{"compound": "free-standing HfO2 slab (parent phase: polar orthorhombic Pca21, orientation: (111), cation layers: 5)", "system": "polar axis along c, 1 NH3 adsorbed on each surface per 45 Å² cell", "method": "r2SCAN on r2SCAN+rVV10 geometries", "remark": "not checked against measurements", "total energy of the corresponding bulk phase relative to the bulk m-phase (P21/c) [meV per cation]": 61.7}
{"compound": "freestanding ZrO2 membrane with (111) faces and 8 cation layers, derived from the centrosymmetric Pbcn polymorph", "system": "hkl relative to a 5.0 Å × 5.6 Å × 5.2 Å cell, unpassivated", "method": "one-shot HSE06 on r2SCAN+rVV10 orbitals and geometries", "remark": "not checked against measurements", "total energy of the corresponding bulk phase relative to the bulk m-phase (P21/c) [meV per cation]": 108.6}
{"compound": "free-standing Hf0.5Zr0.5O2 slab (parent phase: polar orthorhombic Pca21, orientation: (001), cation layers: 6)", "system": "polar c axis, alternating Hf and Zr planes, 1×2 supercell, 1 OH⁻ adsorbed on the positive surface and 1 H⁺ on the negative surface per 53 Å² cell", "method": "one-shot HSE06 on r2SCAN+rVV10 orbitals and geometries", "remark": "not checked against measurements", "total energy of the corresponding bulk phase relative to the bulk m-phase (P21/c) [meV per cation]": 66.7}